EAM (force field) run on Pd4Au3Al (#139) (remark: doubtful: it relaxed to a cell whose proportions differ from the given one's by over 8%) finished: single-crystal elastic constant C44 = 53.21 GPa, VRH Poisson's ratio = 0.391, polycrystalline longitudinal sound velocity = 3.923 km/s, isotropic aggregate VS = 1.659 km/s, Debye characteristic temperature from elastic data = 222.5 K
MEAM (force field) run on TiNi8 (I4/mmm) finished: single-crystal elastic constant C44 = 120.9 GPa, VRH Poisson's ratio = 0.319, polycrystalline longitudinal sound velocity = 5.677 km/s, isotropic aggregate VS = 2.926 km/s, Debye characteristic temperature from elastic data = 435.3 K
PET-MAD-S 1.6 (machine-learned potential) run on Cd2SPo (#122) finished: single-crystal elastic constant C44 = 19.12 GPa, VRH Poisson's ratio = 0.365, polycrystalline longitudinal sound velocity = 3.194 km/s, isotropic aggregate VS = 1.472 km/s, Debye characteristic temperature from elastic data = 157.0 K
MACE-MPA-0 (machine-learned potential) run on Rb2NaAs (#194) finished: single-crystal elastic constant C44 = 8.30 GPa, VRH Poisson's ratio = 0.239, polycrystalline longitudinal sound velocity = 2.658 km/s, isotropic aggregate VS = 1.557 km/s, Debye characteristic temperature from elastic data = 153.8 K
EAM (force field) run on Ti4Co5Cu (#123) (remark: doubtful: it relaxed to a cell whose proportions differ from the given one's by over 8%) finished: single-crystal elastic constant C44 = 91.34 GPa, VRH Poisson's ratio = 0.384
PET-OMat-S (machine-learned potential) run on VPt8 (#139) finished: single-crystal elastic constant C44 = 101.2 GPa, VRH Poisson's ratio = 0.365, polycrystalline longitudinal sound velocity = 4.153 km/s, isotropic aggregate VS = 1.916 km/s, Debye characteristic temperature from elastic data = 259.1 K
PET-OMat-S (machine-learned potential) run on MgHfBi (#129) finished: single-crystal elastic constant C44 = 16.08 GPa, VRH Poisson's ratio = 0.332, polycrystalline longitudinal sound velocity = 3.128 km/s, isotropic aggregate VS = 1.570 km/s, Debye characteristic temperature from elastic data = 180.3 K
PET-OMat-S (machine-learned potential) run on Ba3Sr3Ca (#176) finished: single-crystal elastic constant C44 = 4.49 GPa, VRH Poisson's ratio = 0.308, polycrystalline longitudinal sound velocity = 2.260 km/s, isotropic aggregate VS = 1.190 km/s, Debye characteristic temperature from elastic data = 103.2 K
MACE-MPA-0+D3(BJ) (machine-learned potential) run on Rb2NaMnH6 (P-3m1) finished: single-crystal elastic constant C44 = 3.86 GPa, VRH Poisson's ratio = 0.280, polycrystalline longitudinal sound velocity = 3.431 km/s, isotropic aggregate VS = 1.896 km/s, Debye characteristic temperature from elastic data = 248.1 K
MACE-MPA-0 (machine-learned potential) run on Ti3FeRh2 (#123) finished: single-crystal elastic constant C44 = 52.80 GPa, VRH Poisson's ratio = 0.370, polycrystalline longitudinal sound velocity = 5.483 km/s, isotropic aggregate VS = 2.487 km/s, Debye characteristic temperature from elastic data = 343.5 K
MACE-MPA-0+D3(BJ) (machine-learned potential) run on Lu6IrO12 (R-3) finished: single-crystal elastic constant C44 = 76.25 GPa, frequency of the highest optical mode at Γ in the computed cell = 645.9 cm^-1, VRH Poisson's ratio = 0.315, polycrystalline longitudinal sound velocity = 4.989 km/s, isotropic aggregate VS = 2.594 km/s, Debye characteristic temperature from elastic data = 371.3 K
MACE-MPA-0 (machine-learned potential) run on Sc2TeS (P63/mmc) finished: single-crystal elastic constant C44 = 64.98 GPa, VRH Poisson's ratio = 0.227, polycrystalline longitudinal sound velocity = 5.426 km/s, isotropic aggregate VS = 3.227 km/s, Debye characteristic temperature from elastic data = 384.2 K
PET-OMat-S (machine-learned potential) run on Ni15Sn4Sb (#123) finished: single-crystal elastic constant C44 = 89.89 GPa, VRH Poisson's ratio = 0.304
EAM (force field) run on Co2NiAl5 (#166) finished: single-crystal elastic constant C44 = 34.44 GPa, VRH Poisson's ratio = 0.301
PET-MAD-S 1.6 (machine-learned potential) run on Mg3Y3IrZn2 (P-62m) finished: single-crystal elastic constant C44 = 42.74 GPa, VRH Poisson's ratio = 0.342, polycrystalline longitudinal sound velocity = 3.884 km/s, isotropic aggregate VS = 1.903 km/s, Debye characteristic temperature from elastic data = 227.0 K
MACE-MPA-0 (machine-learned potential) run on Y5PtAu4 (#123) finished: single-crystal elastic constant C44 = 33.85 GPa, VRH Poisson's ratio = 0.326, polycrystalline longitudinal sound velocity = 3.585 km/s, isotropic aggregate VS = 1.821 km/s, Debye characteristic temperature from elastic data = 213.4 K
PET-OMat-S (machine-learned potential) run on Y2SnC (#166) finished: single-crystal elastic constant C44 = 38.08 GPa, VRH Poisson's ratio = 0.244, polycrystalline longitudinal sound velocity = 4.846 km/s, isotropic aggregate VS = 2.819 km/s, Debye characteristic temperature from elastic data = 329.4 K
MACE-MPA-0 (machine-learned potential) run on MgHf2Ni2 (#127) finished: single-crystal elastic constant C44 = 57.15 GPa, VRH Poisson's ratio = 0.342, polycrystalline longitudinal sound velocity = 4.228 km/s, isotropic aggregate VS = 2.074 km/s, Debye characteristic temperature from elastic data = 269.3 K
PET-OMat-S (machine-learned potential) run on Sc4Rh2NiGa (#166) finished: single-crystal elastic constant C44 = 32.84 GPa, VRH Poisson's ratio = 0.354, polycrystalline longitudinal sound velocity = 5.073 km/s, isotropic aggregate VS = 2.414 km/s, Debye characteristic temperature from elastic data = 312.9 K
SevenNet-0+D3(BJ) (machine-learned potential) run on TiSnPtS6 (#146) (remark: doubtful: it relaxed to a cell whose proportions differ from the given one's by over 8%) finished: single-crystal elastic constant C44 = 4.38 GPa, VRH Poisson's ratio = 0.363
PET-OMAD-S (machine-learned potential) run on RuIrPd (#156) finished: single-crystal elastic constant C44 = 86.47 GPa, VRH Poisson's ratio = 0.301, polycrystalline longitudinal sound velocity = 5.335 km/s, isotropic aggregate VS = 2.847 km/s, Debye characteristic temperature from elastic data = 393.3 K
PET-OMat-S (machine-learned potential) run on Cr3WMo2C6 (P3m1) finished: single-crystal elastic constant C44 = 256.8 GPa, VRH Poisson's ratio = 0.212
PET-MAD-S 1.6 (machine-learned potential) run on CaCu2Ge (#194) finished: single-crystal elastic constant C44 = 19.31 GPa, VRH Poisson's ratio = 0.250, polycrystalline longitudinal sound velocity = 4.605 km/s, isotropic aggregate VS = 2.660 km/s, Debye characteristic temperature from elastic data = 332.6 K
PBEsol run on Cs2SrMnBr6 (#164) finished: single-crystal elastic constant C44 = 3.27 GPa, maximum site-projected spin moment = 4.475 μ_B, VRH Poisson's ratio = 0.258, polycrystalline longitudinal sound velocity = 2.046 km/s, isotropic aggregate VS = 1.169 km/s, Debye characteristic temperature from elastic data = 116.4 K